First-principles data

With SOGGA, we obtain for BaCaGe2Zn2 (space group Imm2) a mean density of states in a window of roughly ±0.4 eV centred on EF of 0.305 states/eV per atom.
With GGA-PBEsol, we obtain for Nb3V (space group Fm-3m) a K0 of 183 GPa.